Simulation summary

Within ωB97X-D3(BJ), gaseous TeMe(NiPr2) (name: (diisopropylamido)(methyl)tellurium) is found to have a distance from the tellurium centre to a ligand carbon atom of 2.121 angstrom, a Te–N distance of 2.003 angstrom and a C-Te-N bond angle of 96 degrees.